Calculated properties

Calculations on a Zr atom (in Cl3Zr; bonded to 3 Cl, and to 2 O of the surface) of the adsorbed product of the step O-H* + ZrCl4 → O-ZrCl3* + HCl on (2×1)-reconstructed Ge(100) surface with one Ge–OH and one Ge–H per dimer, all Ge–OH on the same side of the row (at a coverage of 0.78/nm²) with r2SCAN+rVV10 (remark: the product may have lower forms) yield a Zr-Cl bond length (min) of 2.35 Å, a distance from Zr to its farthest bonded Cl neighbor of 2.44 Å, a min. Zr-O bond length (to surface) of 1.91 Å, a distance from Zr to the farthest surface O atom bonded to it of 2.26 Å and a height relative to the topmost heavy atom of the surface before adsorption of 1.1 Å.